Calculated properties

r²SCAN on HSE06 geometries gives a Si self-interstitial in β-N4Si3 in P63/m (q = -1, S = 1/2, approximate Cs symmetry) a net unpaired spin on all nitrogen atoms combined of 0.29 electrons and a net unpaired spin on all silicon atoms combined of 0.70 electrons.